DFT (PBEsol) predicts that ordered InP0.25Sb0.75 (space group P3m1, #156) has a ρ_calc of 5.514 g/cc, a mean nearest-neighbor separation of 2.715 Å, a cell length a of 4.487 Å, a unit-cell parameter c of 14.78 Å and a mean distance between the phosphorus site and the 4 closest atoms of 2.650 Å.
PBE+U gives Na2Co2SeO6 (space group C2/m, #12) an E_f of -1.49 eV atom⁻¹.
revTPSS predicts that ordered Sn0.25Ge0.25Si0.5O2 (space group P3m1, #156) (remark: doubtful) has an orientationally averaged effective hole mass (harmonic average) of 2.370 mₑ.
DFT (PBEsol) predicts that InN ((0001)-plane biaxial strain: +1.5%) (remark: doubtful: the gap is so narrow that the bands may be crossed or inverted) has a calculated E_g^dir of 0.046 eV. Measurements on unstrained InN (wurtzite, P63mc) find a band gap of 0.69 eV (298 K).
GW (G₀W₀@PBE) gives ordered W0.5Mo0.5SeTe (space group P3m1, #156) ((0001)-plane biaxial strain: +3%) a calculated energy gap of 0.72 eV.
r2SCAN+rVV10 gives B1 NaBr ((001)-plane biaxial strain: +2.4%) a calculated E_g^dir of 4.917 eV. In the lab, unstrained NaBr (Fm-3m) shows a band gap of 7.7 eV (single crystal).
DFT-LDA predicts that ordered TlI0.5Br0.5 (space group P4/mmm, #123) has an E_f of -0.85 eV atom⁻¹.
HSE06@PBE predicts that HfZrO4 (space group P-4m2) (+1.6% uniaxial strain along [001]) has a calculated E_g^dir of 6.437 eV.